Calculated properties

At the LAK on r2SCAN geometries level, an O atom (bonded to 1 Ga and 3 Zn; 3.91 Å from the defect) at an O vacancy holding one H (charge -1; as H on metal; the missing O was bonded to 2 Ga and 1 Zn; nearest metals Ga at 1.4 Å, Ga at 2.0 Å, Zn at 2.0 Å, Ga at 3.3 Å and Ga at 3.5 Å) in Ga-Zn-O in the amorphous phase (Ga:Zn at. ratio 1:1) (remark: such values missed their lab check; a learned potential made the glass; metals trap two of the electrons; includes a lasting rearrangement of the glass) shows a quadrupole coupling C_Q of ¹⁷O of -2.82 MHz.
According to HSE06 on r2SCAN geometries, an O atom (neighbours Ga at 1.86 Å (which has 4 O), Zn at 1.95 Å (3 O), Zn at 2.10 Å (4 O), Zn at 2.13 Å (4 O); 2.48 Å from the defect) at an O vacancy holding one H (charge +1; as H on metal; the missing O was bonded to 2 Ga and 1 Zn; nearest metals Zn at 1.9 Å, Ga at 2.0 Å, Ga at 2.5 Å, Ga at 3.1 Å and Ga at 3.2 Å) in Ga-Zn-O in the amorphous phase (Ga:Zn at. ratio 2:1) (remark: such values missed their lab check; a learned potential made the glass) has a quadrupole coupling C_Q of ¹⁷O of -3.16 MHz and a field-gradient asymmetry η of 0.58.
According to r²SCAN, an O atom (bonded to 2 In, 1 Ga and 1 Zn; 2.96 Å from the defect) at an O vacancy with one H 2.3 Å away (charge -1; as H on metal; the missing O was bonded to 2 In and 1 Ga; the metals nearest to the vacant site are Ga at 1.4 Å, In at 1.8 Å, In at 2.2 Å, Ga at 3.3 Å and Zn at 3.5 Å) in amorphous InGaZnO₄ quenched at 3 K/ps (remark: such values missed their lab check; a learned potential made the glass; metals trap two of the electrons, and in HSE06 such forms are almost never as stable as charge +1) has a quadrupole coupling C_Q of ¹⁷O of -2.53 MHz and a field-gradient asymmetry η of 0.34.
At the LAK on r2SCAN geometries level, an O atom (bonded to 3 In at 2.00 to 2.15 Å) in amorphous In-Ga-Zn oxide (In:Ga:Zn = 4:1:1) (defect-free, quenched sample 6) (remark: such values missed their lab check; a learned potential made the glass) shows a quadrupole coupling C_Q of ¹⁷O of 5.16 MHz.
At the LAK on r2SCAN geometries level, an O atom (bonded to 3 Ga at 1.83 to 1.92 Å) in amorphous In-Ga oxide (In:Ga = 1:2) (defect-free, quenched sample 5) (remark: such values missed their lab check; a learned potential made the glass) shows a quadrupole coupling C_Q of ¹⁷O of 4.67 MHz.
According to r²SCAN, an O atom (bonded to 2 In and 1 Ga; 3.92 Å from the defect) at an O vacancy (charge 0; the missing O was bonded to 1 In, 1 Ga and 1 Zn; nearest metals Zn at 2.1 Å, In at 2.3 Å, Ga at 2.5 Å, Ga at 2.6 Å and Zn at 3.2 Å) in amorphous InGaZnO_x (In/Ga/Zn molar ratio 3/2/1) (remark: such values missed their lab check; a learned potential made the glass) has a quadrupole coupling C_Q of ¹⁷O of -3.40 MHz and a field-gradient asymmetry η of 0.73.
According to HSE06 on r2SCAN geometries, an O atom (bonded to 3 Ga; 3.09 Å from the defect) at interstitial H (charge -1; as a hydroxyl; nearest metals Ga at 2.4 Å, Ga at 2.4 Å, Ga at 2.5 Å, Ga at 3.0 Å and Ga at 3.2 Å) in amorphous Ga2O3 (remark: such values missed their lab check; a learned potential made the glass; metals trap two of the electrons) has a quadrupole coupling C_Q of ¹⁷O of 4.09 MHz.
According to HSE06 on r2SCAN geometries, an O atom (bonded to 3 Ga; 3.25 Å from the defect) at an O vacancy holding one H (charge -1; as H on metal; the missing O was bonded to 3 Ga; nearest metals Ga at 1.4 Å, Ga at 1.9 Å, Ga at 2.0 Å, Ga at 3.2 Å and Ga at 3.5 Å) in In-Ga-O in the amorphous phase (In:Ga at. ratio 1:5) (remark: such values missed their lab check; a learned potential made the glass; metals trap two of the electrons, and in HSE06 such forms are almost never as stable as charge +1; the sign means little, as η is near 1) has a quadrupole coupling C_Q of ¹⁷O of -2.62 MHz.
According to r²SCAN, an O atom (bonded to 2 In, 1 Ga and 1 Zn; 2.68 Å from the defect) at an O vacancy (charge 0; the missing O was bonded to 1 In and 2 Ga; nearest metals In at 1.2 Å, Ga at 1.6 Å, Ga at 3.2 Å, Ga at 3.3 Å and Ga at 3.4 Å) in amorphous InGaZnO_x (In/Ga/Zn molar ratio 1/4/1) (remark: such values missed their lab check; a learned potential made the glass; includes a lasting rearrangement of the glass) has a quadrupole coupling C_Q of ¹⁷O of -2.82 MHz and a field-gradient asymmetry η of 0.72.
At the HSE06 on r2SCAN geometries level, an O atom (bonded to 4 In; 2.89 Å from the defect) at an O vacancy holding one H (charge +1; as H on metal; the missing O was bonded to 1 In and 2 Zn; nearest metals Zn at 1.9 Å, In at 1.9 Å, Zn at 2.4 Å, In at 3.4 Å and In at 3.5 Å) in amorphous In-Zn oxide (In:Zn = 2:1) (remark: such values missed their lab check; a learned potential made the glass) shows a quadrupole coupling C_Q of ¹⁷O of 1.30 MHz.
According to LAK on r2SCAN geometries, an O atom (bonded to 1 In and 3 Zn; 2.93 Å from the defect) at an O vacancy holding one H (charge +1; as H on metal; the missing O was bonded to 2 In and 2 Zn; nearest metals Zn at 1.9 Å, In at 2.1 Å, In at 2.2 Å, Zn at 2.7 Å and Zn at 3.4 Å) in In-Zn-O in the amorphous phase (In:Zn at. ratio 1:2) (remark: such values missed their lab check; a learned potential made the glass; includes a lasting rearrangement of the glass) has a quadrupole coupling C_Q of ¹⁷O of -1.93 MHz.
According to r²SCAN, an O atom (bonded to 1 In, 1 Ga and 2 Zn; 3.64 Å from the defect) at an O vacancy holding one H (charge -1; as H on metal; the missing O was bonded to 1 In and 3 Zn; nearest metals Zn at 2.0 Å, Zn at 2.2 Å, In at 2.2 Å, Zn at 2.4 Å and Zn at 3.2 Å) in amorphous InGaZnO_x (In/Ga/Zn molar ratio 2/1/3) (remark: such values missed their lab check; a learned potential made the glass; it may ionize in a larger cell; metals trap two of the electrons, and in HSE06 such forms are almost never as stable as charge +1) has a quadrupole coupling C_Q of ¹⁷O of -2.36 MHz and a field-gradient asymmetry η of 0.27.
At the HSE06 on r2SCAN geometries level, an O atom (bonded to 3 In and 1 Ga; 2.46 Å from the defect) at an O vacancy (charge 0; the missing O was bonded to 2 In and 2 Ga; nearest metals Ga at 1.5 Å, Ga at 1.7 Å, In at 2.5 Å, In at 2.7 Å and In at 3.6 Å) in In-Ga-O in the amorphous phase (In:Ga at. ratio 3:1) (remark: such values missed their lab check; a learned potential made the glass) shows a quadrupole coupling C_Q of ¹⁷O of -2.14 MHz.
At the LAK on r2SCAN geometries level, an O atom (bonded to 2 Ga and 1 Zn; 3.24 Å from the defect) at an O vacancy holding one H (charge -1; as H on metal; the missing O was bonded to 2 Ga and 1 Zn; nearest metals Ga at 1.4 Å, Ga at 2.1 Å, Zn at 2.6 Å, Ga at 2.9 Å and Ga at 3.1 Å) in amorphous InGaZnO_x (In/Ga/Zn molar ratio 1/2/1) (remark: such values missed their lab check; a learned potential made the glass; it may ionize in a larger cell; metals trap two of the electrons, and in HSE06 such forms are almost never as stable as charge +1) shows a quadrupole coupling C_Q of ¹⁷O of 5.04 MHz.
According to LAK on r2SCAN geometries, an O atom (bonded to 1 Ga and 2 Zn; 3.53 Å from the defect) at an O vacancy (charge 0; the missing O was bonded to 1 In and 2 Ga; nearest metals In at 1.3 Å, Ga at 1.8 Å, Ga at 2.4 Å, In at 3.3 Å and Zn at 3.5 Å) in amorphous In-Ga-Zn oxide (In:Ga:Zn = 2:3:1) (remark: such values missed their lab check; a learned potential made the glass) has a quadrupole coupling C_Q of ¹⁷O of 4.42 MHz.
At the r²SCAN level, an O atom (bonded to 1 Ga and 3 Zn; 2.86 Å from the defect) at interstitial H (charge +1; as a hydroxyl; nearest metals Ga at 2.5 Å, Zn at 2.6 Å, Zn at 2.9 Å, Zn at 2.9 Å and Zn at 3.0 Å) in Ga-Zn-O in the amorphous phase (Ga:Zn at. ratio 1:5) (remark: such values missed their lab check; a learned potential made the glass) shows a quadrupole coupling C_Q of ¹⁷O of 1.71 MHz and a field-gradient asymmetry η of 0.30.